Simulation summary

Mg14GaBi (space group Amm2) was studied in r2SCAN, where its elastic constant (C44) equals 18.9 GPa, its elastic constant (C55) equals 14.8 GPa and its elastic constant (C66) equals 13.3 GPa.
Cr$_{4}$OF$_{11}$ (space group P1) was studied in r²SCAN+U, where its energy of formation equals -2.9 eV/atom.
Within r2SCAN, Zr$_{2}$Ir$_{5}$Sn (space group Pbam) is found to have an absorption of a small sphere in water (400 to 700 nm) of 7.2 μm²/μm³ and an absorption of a small sphere in water (700 to 1350 nm) of 2.9 μm²/μm³.
SrUN2 (space group R-3m) was studied in r2SCAN, where its energy of formation equals -1.4 eV/atom.